formula & space group & theory & remark & result \\
\hline
monoclinic Eu(NO$_3$)$_3$ & P2$_1$/c, No. 14 & r²SCAN+rVV10 & - & hole mass within layers 4.2 m_e; hole density of states mass 9.9 m_e; effective density of valence states at 300 K 7.8e+20 per cm³; distance to the next valence band of its spin 0.00 eV; distance to the valence top of the other spin 0.32 eV \\
monoclinic CoGa & C2/m, No. 12 & r2SCAN & metallic, and in good metals electrons carry most of the heat & bulk over shear modulus 2.19; longitudinal sound speed 5.30 km/s; transverse sound speed 2.82 km/s; mean sound speed 3.15 km/s; Debye temperature 411 K; minimum lattice thermal conductivity 1.2 W/(m K) \\